Calculated properties

With HSE06, we obtain for Zn on Si's site in diamond cubic Si [Fd-3m] (charge 0, spin 1, about C3v symmetry, nucleus: Si with 4 Si at 2.35 to 2.37 Å, 3.84 Å from the atom with the most spin, mean of 6 alike) (remark: the ground state is unsure; sensitive to the k-mesh; the isotropic part lacks core polarization) an eigenvalue of A(²⁹Si) closest to zero of 0.50 MHz, a ²⁹Si principal hyperfine coupling constant (intermediate in magnitude) of 1.00 MHz and a largest-magnitude principal value of the ²⁹Si hyperfine tensor of -6.10 MHz.